| formula | symmetry | method | result |
|---|---|---|---|
| ThCN | C2/m | r²SCAN+rVV10 | D_calc 8.53 g/cm^3; cohesive energy per atom 7.45 eV atom⁻¹ |
| AgI2O2Sr2 | I4/mmm | DFT (PBEsol) | ρ(300 K) 49 micro-ohm cm |
| MoO5Tl4 | I4 | r2SCAN meta-GGA | V/N 19 Å3/atom |
| rhombohedral CsGeCl3 | R3m | r2SCAN meta-GGA | V/N 32 Å3/atom |